Computed values

Cs2PtH6 (space group Fm-3m, no. 225) by DFT (r2SCAN) → magnetization M 0.00 Bohr magnetons per atom
YScPt2 (space group P6_3/mmc, no. 194) by DFT (r2SCAN) → magnetization M 0.00 Bohr magnetons per atom